| formula | symmetry | system | theory | remark | result |
|---|---|---|---|---|---|
| Ti | P6_3/mmc, #194 | Li interstitial migration | PBEsol on r2SCAN geometries | not checked against measurements; a lower path may be missing; activation energies built on it missed their lab check | energy barrier for migration parallel to [001] 0.23 eV; upper-bound activation energy for migration in three dimensions 0.38 eV |
| Si_Ti-doped cubic SrTiO3 (Pm-3m) at 6.25% Ti-site occupancy (1.0×10^21 cm^-3) | - | without spin-orbit coupling, periodic arrangement of neutral dopant atoms, undoped bulk r2SCAN cell dimensions | HSE06 on r2SCAN geometries | this method missed its lab check | computed Δ(E_C − E_V) on doping for the host-like band edges -0.027 eV |
| monoclinic ZrO2 | P21/c | Sc on Zr's site next to Y on Zr's site, charge -1, spin 1/2, about C1 symmetry, nucleus: Zr with 7 O at 2.06 to 2.19 Å, 2.18 Å from the atom with the most spin | DFT-HSE06 | this charge is never the stable one; the isotropic part lacks core polarization | anisotropic component (A∥ − A_iso)/2 of the ⁹¹Zr hyperfine tensor 0.65 MHz |
| α-cristobalite SiO2(101) surface with 4.9 single silanol groups per nm² | - | band of the B-O stretch of OH bonded to B and Hf (mixed with the Si-O stretch of O bonded to B and Si; one mode per cell) at the reacting site after the step B-O-H* + HfCl4 → B-O-HfCl3* + HCl (earlier: BCl3 binds at O-H and loses Cl as HCl, then H2O replaces the grafted group's Cl with OH, releasing HCl (twice)), cell area 1.6 nm² | DFT-PBEsol | the product may have lower forms | mean length of the bonds involved in the stretch 1.414 angstrom |